PBEsol run on LiCo6P4 [P-6m2, #187] finished: near-Fermi-level density of states (DOS, window half-width ≈ 0.4 eV) = 0.605 states/eV per atom
r²SCAN+SOC run on HfNbN2 [Pmma, #51] finished: near-Fermi-level density of states (DOS, window half-width ≈ 0.4 eV) = 0.391 states/eV per atom
WC run on Cr2AlB2 [Cmmm], Cd substituting for Al, 1 in 5 finished: near-Fermi-level density of states (DOS, window half-width ≈ 0.4 eV) = 0.598 states/eV per atom
vdW-DF-C09 run on TaWS4 [P-6m2], Cl substituting for S (next to 3 Ta), 25% Cl (remark: doubtful: the average over energy may be far from the value at the Fermi level itself, and can even change the other way) finished: near-Fermi-level density of states (DOS, window half-width ≈ 0.4 eV) = 0.026 states/eV per atom
LAK run on ZrTi3Si8 [Amm2], Ge substituting for Si (next to 2 Si and 4 Ti), 12.5% Ge finished: near-Fermi-level density of states (DOS, window half-width ≈ 0.4 eV) = 0.263 states/eV per atom
LAK run on Heusler LiPd2Ga (remark: doubtful) finished: near-Fermi-level density of states (DOS, window half-width ≈ 0.4 eV) = 0.345 states/eV per atom
LAK run on fluorite-type platinum dialuminide [Fm-3m, #225] finished: near-Fermi-level density of states (DOS, window half-width ≈ 0.4 eV) = 0.372 states/eV per atom
PBE run on Fe2B [I4/mcm], S substituting for B, 1 in 8 finished: near-Fermi-level density of states (DOS, window half-width ≈ 0.4 eV) = 0.865 states/eV per atom, spin polarization near the Fermi level = -13.86 %, total magnetic moment per cell = 26.32 μB, highest spin moment of any atom = 1.822 μB
r2SCAN run on C14 ScOs2 finished: near-Fermi-level density of states (DOS, window half-width ≈ 0.4 eV) = 0.842 states/eV per atom
BLYP run on FeB-type lanthanum monosilicide finished: near-Fermi-level density of states (DOS, window half-width ≈ 0.4 eV) = 0.824 states/eV per atom
RPBE run on HfTiN2 [Pmmn, #59], lead at the titanium position, on 1 of 8 sublattice sites finished: near-Fermi-level density of states (DOS, window half-width ≈ 0.4 eV) = 0.344 states/eV per atom
PBE+D3(BJ) run on LaSn2Pb [P4/mmm] finished: near-Fermi-level density of states (DOS, window half-width ≈ 0.4 eV) = 0.602 states/eV per atom
optB86b-vdW run on Ga4Bi3Sb [I4mm, #107], sulfur at the bismuth position (site 2 of 2), on 1 of 12 sublattice sites finished: near-Fermi-level density of states (DOS, window half-width ≈ 0.4 eV) = 0.335 states/eV per atom
TPSS run on TaWMo2P4 [Pmm2, #25] finished: near-Fermi-level density of states (DOS, window half-width ≈ 0.4 eV) = 0.378 states/eV per atom
revPBE+D3(BJ) run on Sn2SSe2Te [P3m1, #156], neutral tellurium monovacancy, 24 atoms per supercell finished: near-Fermi-level density of states (DOS, window half-width ≈ 0.4 eV) = 0.302 states/eV per atom
PBEsol run on Ac2ZnPb [Fm-3m, #225], strontium at the actinium position, on 1 of 16 sublattice sites finished: near-Fermi-level density of states (DOS, window half-width ≈ 0.4 eV) = 0.879 states/eV per atom
r2SCAN run on CuBiOTe [P4/nmm, #129], nitrogen at the oxygen position, doped with 12.5% nitrogen finished: near-Fermi-level density of states (DOS, window half-width ≈ 0.4 eV) = 0.151 states/eV per atom
PBE run on Cu2H [C2/m, #12], neutral copper monovacancy, 36 atoms per supercell finished: near-Fermi-level density of states (DOS, window half-width ≈ 0.4 eV) = 0.173 states/eV per atom
r2SCAN run on Rh2Al5 [P6_3/mmc, #194], nickel at the rhodium position (9-fold site), on 1 of 8 sublattice sites finished: near-Fermi-level density of states (DOS, window half-width ≈ 0.4 eV) = 0.184 states/eV per atom
LDA run on TaSnSe4 [P-3m1, #164], bismuth at the tantalum position, on 1 of 4 sublattice sites finished: near-Fermi-level density of states (DOS, window half-width ≈ 0.4 eV) = 0.225 states/eV per atom
r2SCAN run on Li2RhPtGa4 [R-3m, #166], palladium at the rhodium position, biaxial ε∥ = +2% in (0001) ({111} in cubic indices), 25% Pd finished: near-Fermi-level density of states (DOS, window half-width ≈ 0.4 eV) = 0.292 states/eV per atom
PBE run on K2PtCl6-type Rb2WCl6, neutral tungsten monovacancy, 36 atoms per supercell (remark: doubtful) finished: near-Fermi-level density of states (DOS, window half-width ≈ 0.4 eV) = 0.526 states/eV per atom
AM05 run on Ti4CN [F222, #22] finished: near-Fermi-level density of states (DOS, window half-width ≈ 0.4 eV) = 0.574 states/eV per atom
PBEsol run on TiHfCN [R3m], B substituting for C, 1 in 7 finished: near-Fermi-level density of states (DOS, window half-width ≈ 0.4 eV) = 0.283 states/eV per atom
r2SCAN run on WSiGe [Pmmn, #59] finished: near-Fermi-level density of states (DOS, window half-width ≈ 0.4 eV) = 0.159 states/eV per atom
LDA run on Co4C [Pm-3m] finished: near-Fermi-level density of states (DOS, window half-width ≈ 0.4 eV) = 1.357 states/eV per atom, spin polarization near the Fermi level = -57.39 %, highest spin moment of any atom = 1.955 μB
r2SCAN run on C14 ZrMn2 [P63/mmc] finished: near-Fermi-level density of states (DOS, window half-width ≈ 0.4 eV) = 0.867 states/eV per atom, spin polarization near the Fermi level = 16.37 %, highest spin moment of any atom = 2.212 μB
r²SCAN+SOC run on WMo [C2/m] finished: near-Fermi-level density of states (DOS, window half-width ≈ 0.4 eV) = 0.506 states/eV per atom
LDA run on TaSTe [P-6m2, #187] (remark: doubtful) finished: near-Fermi-level density of states (DOS, window half-width ≈ 0.4 eV) = 0.818 states/eV per atom
vdW-DF-cx run on Hf2SiAs3 [P-4m2, #115] finished: near-Fermi-level density of states (DOS, window half-width ≈ 0.4 eV) = 0.295 states/eV per atom
PBE run on R8 germanium, indium on a lattice site (site 2 of 2), on 1 of 32 sublattice sites finished: near-Fermi-level density of states (DOS, window half-width ≈ 0.4 eV) = 0.196 states/eV per atom
MS2 run on CuNiCo4S8 [F-43m, #216] finished: near-Fermi-level density of states (DOS, window half-width ≈ 0.4 eV) = 0.467 states/eV per atom